First-principles data

* triclinic CuSF in P1̄, #2: r2SCAN meta-GGA main component V_zz of the EFG tensor at S 18.0 ×10²¹ V/m², asymmetry parameter of the electric field gradient at S 0.14, size of the S NMR quadrupolar coupling C_Q 30.1 MHz, highest pure quadrupole resonance frequency of sulfur 15.1 MHz, main component V_zz of the EFG tensor at F 11.1 ×10²¹ V/m², asymmetry parameter of the electric field gradient at F 0.47
* ScMg5 in C2/m: r2SCAN meta-GGA main component V_zz of the EFG tensor at Sc -2.04 ×10²¹ V/m², asymmetry parameter of the electric field gradient at Sc 0.50, size of the Sc NMR quadrupolar coupling C_Q 10.8 MHz, highest pure quadrupole resonance frequency of scandium 2.26 MHz
* tetragonal CaRhAl₄Si₂ in P4/mmm, #123: r2SCAN meta-GGA main component V_zz of the EFG tensor at Al 2.33 ×10²¹ V/m², asymmetry parameter of the electric field gradient at Al 0.92, size of the Al NMR quadrupolar coupling C_Q 8.27 MHz, highest pure quadrupole resonance frequency of aluminum 2.22 MHz, main component V_zz of the EFG tensor at Si 1.24 ×10²¹ V/m², asymmetry parameter of the electric field gradient at Si 0.00
* Tl4GeSe4 in C2/c: r2SCAN+rVV10 main component V_zz of the EFG tensor at Ge 1.50 ×10²¹ V/m², asymmetry parameter of the electric field gradient at Ge 0.54, size of the Ge NMR quadrupolar coupling C_Q 7.12 MHz, highest pure quadrupole resonance frequency of germanium 1.16 MHz
* monoclinic RhAsP in P2₁/c, #14: r2SCAN meta-GGA main component V_zz of the EFG tensor at P 4.11 ×10²¹ V/m², asymmetry parameter of the electric field gradient at P 0.87
* triclinic InSnSe₃ in P1̄, #2: r2SCAN+rVV10 main component V_zz of the EFG tensor at In 6.49 ×10²¹ V/m², asymmetry parameter of the electric field gradient at In 0.30, size of the In NMR quadrupolar coupling C_Q 121 MHz, highest pure quadrupole resonance frequency of indium 20.1 MHz, main component V_zz of the EFG tensor at Sn 5.74 ×10²¹ V/m², asymmetry parameter of the electric field gradient at Sn 0.69
* orthorhombic CaInGaBi in Pmmm, #47: r2SCAN+rVV10 main component V_zz of the EFG tensor at Bi 56.0 ×10²¹ V/m², asymmetry parameter of the electric field gradient at Bi 0.05, size of the Bi NMR quadrupolar coupling C_Q 571 MHz, highest pure quadrupole resonance frequency of bismuth 95.2 MHz
* triclinic RbGaAs₂O₇ in P1̄, #2: r2SCAN meta-GGA main component V_zz of the EFG tensor at Ga 2.59 ×10²¹ V/m², asymmetry parameter of the electric field gradient at Ga 0.19, size of the Ga NMR quadrupolar coupling C_Q 10.7 MHz, highest pure quadrupole resonance frequency of gallium 5.39 MHz
* tetragonal LaRuSbO in P4/nmm, #129: r2SCAN meta-GGA main component V_zz of the EFG tensor at La 7.42 ×10²¹ V/m², asymmetry parameter of the electric field gradient at La 0.00, size of the La NMR quadrupolar coupling C_Q 37.0 MHz, highest pure quadrupole resonance frequency of lanthanum 7.92 MHz, main component V_zz of the EFG tensor at Ru 3.94 ×10²¹ V/m², asymmetry parameter of the electric field gradient at Ru 0.00
* AcCuSeS in P21/c: r2SCAN meta-GGA main component V_zz of the EFG tensor at Cu 2.37 ×10²¹ V/m², asymmetry parameter of the electric field gradient at Cu 0.49, size of the Cu NMR quadrupolar coupling C_Q 12.6 MHz, highest pure quadrupole resonance frequency of copper 6.56 MHz, main component V_zz of the EFG tensor at Ac -22.2 ×10²¹ V/m², asymmetry parameter of the electric field gradient at Ac 0.25
* triclinic BaFeCr₂O₈ in P1̄, #2: r2SCAN+U main component V_zz of the EFG tensor at Ba -12.5 ×10²¹ V/m², asymmetry parameter of the electric field gradient at Ba 0.06, size of the Ba NMR quadrupolar coupling C_Q 71.3 MHz, highest pure quadrupole resonance frequency of barium 35.7 MHz, main component V_zz of the EFG tensor at Fe 17.4 ×10²¹ V/m², asymmetry parameter of the electric field gradient at Fe 0.13
* cubic CaMgIr₄ in F4̄3m, #216: r2SCAN meta-GGA main component V_zz of the EFG tensor at Ca 0.00 ×10²¹ V/m², main component V_zz of the EFG tensor at Mg 0.00 ×10²¹ V/m²
* orthorhombic Ba₂CaOsN₄ in Pmmn, #59: r2SCAN meta-GGA main component V_zz of the EFG tensor at Ba 6.81 ×10²¹ V/m², asymmetry parameter of the electric field gradient at Ba 0.82, size of the Ba NMR quadrupolar coupling C_Q 38.8 MHz, highest pure quadrupole resonance frequency of barium 21.5 MHz, main component V_zz of the EFG tensor at Ca 1.67 ×10²¹ V/m², asymmetry parameter of the electric field gradient at Ca 0.79
* hexagonal Th₂NbB₆C₃ in P6/mmm, #191: r2SCAN meta-GGA main component V_zz of the EFG tensor at C -0.94 ×10²¹ V/m², asymmetry parameter of the electric field gradient at C 0.12
* tetragonal MgPtAu₂ in P4/mmm, #123: r2SCAN meta-GGA main component V_zz of the EFG tensor at Mg 0.71 ×10²¹ V/m², asymmetry parameter of the electric field gradient at Mg 0.00, size of the Mg NMR quadrupolar coupling C_Q 3.40 MHz, highest pure quadrupole resonance frequency of magnesium 1.02 MHz
* monoclinic MgSbF₅ in P2₁/c, #14: r2SCAN meta-GGA main component V_zz of the EFG tensor at Mg 1.17 ×10²¹ V/m², asymmetry parameter of the electric field gradient at Mg 0.42, size of the Mg NMR quadrupolar coupling C_Q 5.64 MHz, highest pure quadrupole resonance frequency of magnesium 1.64 MHz, main component V_zz of the EFG tensor at Sb -23.5 ×10²¹ V/m², asymmetry parameter of the electric field gradient at Sb 0.07
* spinel ZnCo₂S₄: r2SCAN meta-GGA main component V_zz of the EFG tensor at Zn 0.00 ×10²¹ V/m², main component V_zz of the EFG tensor at Co -2.55 ×10²¹ V/m², asymmetry parameter of the electric field gradient at Co 0.00, size of the Co NMR quadrupolar coupling C_Q 25.9 MHz, highest pure quadrupole resonance frequency of cobalt 5.56 MHz, main component V_zz of the EFG tensor at S 1.38 ×10²¹ V/m²
* β-Tl₄CrI₆: r2SCAN+U+rVV10 main component V_zz of the EFG tensor at Cr -5.43 ×10²¹ V/m², asymmetry parameter of the electric field gradient at Cr 0.22, size of the Cr NMR quadrupolar coupling C_Q 19.7 MHz, highest pure quadrupole resonance frequency of chromium 9.92 MHz
* orthorhombic HfSbTe in Immm, #71: r2SCAN+rVV10 main component V_zz of the EFG tensor at Hf -11.2 ×10²¹ V/m², asymmetry parameter of the electric field gradient at Hf 0.89, size of the Hf NMR quadrupolar coupling C_Q 911 MHz, highest pure quadrupole resonance frequency of hafnium 179 MHz, main component V_zz of the EFG tensor at Sb 27.0 ×10²¹ V/m², asymmetry parameter of the electric field gradient at Sb 0.34
* tetragonal TaNi₇P₂ in I4/mmm, #139: r2SCAN meta-GGA main component V_zz of the EFG tensor at Ta 4.80 ×10²¹ V/m², asymmetry parameter of the electric field gradient at Ta 0.00, size of the Ta NMR quadrupolar coupling C_Q 368 MHz, highest pure quadrupole resonance frequency of tantalum 78.8 MHz, main component V_zz of the EFG tensor at P 2.61 ×10²¹ V/m², asymmetry parameter of the electric field gradient at P 0.00
* tetragonal Ba₃Ge₂ in P4/mbm, #127: r2SCAN meta-GGA main component V_zz of the EFG tensor at Ge -5.96 ×10²¹ V/m², asymmetry parameter of the electric field gradient at Ge 0.10, size of the Ge NMR quadrupolar coupling C_Q 28.3 MHz, highest pure quadrupole resonance frequency of germanium 4.70 MHz
* monoclinic K₂Cu₂CrTe₄ in C2/m, #12: r2SCAN+rVV10 main component V_zz of the EFG tensor at K -0.89 ×10²¹ V/m², asymmetry parameter of the electric field gradient at K 0.01, size of the K NMR quadrupolar coupling C_Q 1.30 MHz, highest pure quadrupole resonance frequency of potassium 0.648 MHz, main component V_zz of the EFG tensor at Cu 2.45 ×10²¹ V/m², asymmetry parameter of the electric field gradient at Cu 0.98
* Sc2RuAl in P4/mmm: r2SCAN meta-GGA main component V_zz of the EFG tensor at Sc 0.40 ×10²¹ V/m², asymmetry parameter of the electric field gradient at Sc 0.00, size of the Sc NMR quadrupolar coupling C_Q 2.12 MHz, highest pure quadrupole resonance frequency of scandium 0.455 MHz, main component V_zz of the EFG tensor at Ru 4.06 ×10²¹ V/m², asymmetry parameter of the electric field gradient at Ru 0.00
* monoclinic TlMgRuF₆ in Cm, #8: r2SCAN meta-GGA main component V_zz of the EFG tensor at Mg -1.13 ×10²¹ V/m², asymmetry parameter of the electric field gradient at Mg 0.52, size of the Mg NMR quadrupolar coupling C_Q 5.45 MHz, highest pure quadrupole resonance frequency of magnesium 1.56 MHz